First-principles data

Compound; System; Theory; Remark; Result
amorphous 1:4:1 indium-gallium-zinc oxide; O atom (neighbours Ga at 1.97 Å (which has 5 O), Ga at 1.99 Å (6 O), In at 2.16 Å (6 O), In at 2.17 Å (6 O)), pristine, quenched model 4, 1 eV broadening, energies calibrated against the measured ZnO peak; LAK with a full core hole on r2SCAN geometries; "such values missed their lab check; a learned potential made the glass"; "rising-edge energy at 0.25 Mb in the O K-edge absorption spectrum 532.15 eV; center of mass of the O K-edge XAS spectrum between 528 and 548 eV 539.13 eV; 1st peak energy in O K-XANES (of 5 peaks) 533.4 eV; absorption peak position E_peak at the O K edge (peak 2 of 5) 535.4 eV; O K-edge absorption peak energy (3rd of 5 peaks) 537.0 eV; location of the 4th of 5 maxima in the O K-edge absorption cross-section 541.7 eV"
amorphous-phase Ga₂O₃; O atom (neighbours Ga at 1.76 Å (which has 4 O), Ga at 1.78 Å (4 O)), pristine, quenched model 5, 1 eV broadening, energies calibrated against the measured ZnO peak; r2SCAN with a full core hole; "such values missed their lab check; a learned potential made the glass"; "rising-edge energy at 0.25 Mb in the O K-edge absorption spectrum 531.68 eV; center of mass of the O K-edge XAS spectrum between 528 and 548 eV 538.41 eV; 1st peak energy in O K-XANES (of 2 peaks) 535.5 eV; absorption peak position E_peak at the O K edge (peak 2 of 2) 541.9 eV"
amorphous 5:1:3 indium-gallium-zinc oxide; "O atom (neighbours Zn at 1.95 Å (which has 4 O), In at 2.10 Å (5 O), In at 2.20 Å (5 O), In at 2.37 Å (6 O); 1.8 Å from the defect) at an O vacancy (charge +2; the missing O was bonded to 2 In and 2 Zn; nearest metals Zn at 1.8 Å, Zn at 2.0 Å, In at 2.4 Å, In at 2.4 Å and Ga at 3.1 Å), 1 eV line broadening, absolute energy scale set by the measured peak of ZnO"; r2SCAN with a full core hole; "such values missed their lab check; a learned potential made the glass; includes a lasting rearrangement of the glass"; "rising-edge energy at 0.25 Mb in the O K-edge absorption spectrum 531.49 eV; center of mass of the O K-edge XAS spectrum between 528 and 548 eV 538.37 eV; 1st peak energy in O K-XANES (of 3 peaks) 532.8 eV; absorption peak position E_peak at the O K edge (peak 2 of 3) 538.0 eV; O K-edge absorption peak energy (3rd of 3 peaks) 545.6 eV"
non-crystalline In-Zn oxide of metal composition In:Zn = 2:1; O atom (neighbours Zn at 1.99 Å (which has 4 O), In at 2.03 Å (5 O), In at 2.09 Å (6 O), In at 2.23 Å (6 O)), pristine, quenched model 6, 1 eV broadening, energies calibrated against the measured ZnO peak; r2SCAN with a full core hole; "such values missed their lab check; a learned potential made the glass"; "rising-edge energy at 0.25 Mb in the O K-edge absorption spectrum 532.02 eV; center of mass of the O K-edge XAS spectrum between 528 and 548 eV 538.71 eV; 1st peak energy in O K-XANES (of 3 peaks) 534.0 eV; absorption peak position E_peak at the O K edge (peak 2 of 3) 536.5 eV; O K-edge absorption peak energy (3rd of 3 peaks) 539.6 eV"
non-crystalline Ga-Zn oxide of metal composition Ga:Zn = 1:1; O atom (neighbours Ga at 1.78 Å (which has 4 O), Ga at 1.78 Å (4 O)), pristine, quenched model 1, 1 eV broadening, energies calibrated against the measured ZnO peak; LAK with a full core hole on r2SCAN geometries; "such values missed their lab check; a learned potential made the glass"; "rising-edge energy at 0.25 Mb in the O K-edge absorption spectrum 531.70 eV; center of mass of the O K-edge XAS spectrum between 528 and 548 eV 538.28 eV; position of the only O K-edge absorption peak 533.6 eV"
amorphous In-Ga-Zn oxide (In:Ga:Zn = 1:1:2); O atom (neighbours Ga at 1.87 Å (which has 4 O), Ga at 1.87 Å (4 O), Zn at 1.92 Å (4 O)), defect-free, quenched sample 7, rearranged to a lower form, 1 eV broadening, energy scale calibrated to ZnO's measured peak; LAK with a full core hole on r2SCAN geometries; "such values missed their lab check; a learned potential made the glass"; "rising-edge energy at 0.25 Mb in the O K-edge absorption spectrum 532.40 eV; center of mass of the O K-edge XAS spectrum between 528 and 548 eV 538.52 eV; 1st peak energy in O K-XANES (of 2 peaks) 536.2 eV; absorption peak position E_peak at the O K edge (peak 2 of 2) 539.3 eV"
non-crystalline In-Zn oxide of metal composition In:Zn = 1:2; O atom (neighbours Zn at 1.94 Å (which has 4 O), Zn at 1.97 Å (4 O), Zn at 2.07 Å (4 O), In at 2.14 Å (6 O)), pristine, quenched model 2, 1 eV broadening, energies calibrated against the measured ZnO peak; LAK with a full core hole on r2SCAN geometries; "such values missed their lab check; a learned potential made the glass"; "rising-edge energy at 0.25 Mb in the O K-edge absorption spectrum 532.27 eV; center of mass of the O K-edge XAS spectrum between 528 and 548 eV 538.38 eV; 1st peak energy in O K-XANES (of 3 peaks) 534.0 eV; absorption peak position E_peak at the O K edge (peak 2 of 3) 537.5 eV; O K-edge absorption peak energy (3rd of 3 peaks) 546.3 eV"
amorphous In-Zn oxide (In:Zn = 1:1); O atom (neighbours Zn at 1.97 Å (which has 4 O), Zn at 2.02 Å (4 O), In at 2.15 Å (5 O), In at 2.32 Å (5 O)), defect-free, quenched sample 5, 1 eV broadening, energy scale calibrated to ZnO's measured peak; r2SCAN with a full core hole; "such values missed their lab check; a learned potential made the glass"; "rising-edge energy at 0.25 Mb in the O K-edge absorption spectrum 531.74 eV; center of mass of the O K-edge XAS spectrum between 528 and 548 eV 538.07 eV; 1st peak energy in O K-XANES (of 3 peaks) 533.3 eV; absorption peak position E_peak at the O K edge (peak 2 of 3) 537.5 eV; O K-edge absorption peak energy (3rd of 3 peaks) 542.0 eV"